1T-TiS2 (under uniaxial strain of -1% in the [0001] direction) was studied in DFT-LDA, where its computed band gap equals 0.00 eV. When unstrained TiS2 (1T, P-3m1) is measured, the band gap is 0.17 eV.